Computed values

According to one-shot HSE06 on r2SCAN+rVV10 orbitals and geometries, a free-standing (001) slab of polar orthorhombic (Pca21) HfO2 with 6 cation layers (polar axis c, with 1 × (O replaced by NH) on each face per 26 Å² cell, faces named by its polarization as cut) (remark: not checked against measurements) has an E_rel of the parent crystal (reference: bulk monoclinic P21/c) of 71.9 meV per cation.
According to r2SCAN+rVV10, a free-standing (110) film of 3 cation layers cut from polar orthorhombic (Pca21) Hf0.5Zr0.5O2 (polar axis c, Hf and Zr in alternate planes, bare) (remark: not checked against measurements) has an E_rel of the parent crystal (reference: bulk monoclinic P21/c) of 39.3 meV per cation.
At the r2SCAN+rVV10 level, a free-standing (112) film of 8 cation layers cut from tetragonal (P42/nmc) ZrO2 (indexed on a 3.6 × 3.6 × 5.2 Å cell, with 3 NH3 taken up on each face per 37 Å² cell) (remark: not checked against measurements) shows an E_rel of the parent crystal (reference: bulk monoclinic P21/c) of 60.9 meV per cation.